First-principles data

1. CuSrBaAsO (Cm): SevenNet-0+D3(BJ) (machine-learned potential) (remark: doubtful: a label or description may not fit the structure that was computed) configurational energy relative to the ordered Pm structure containing 57% unlike pairs 8.005 meV/atom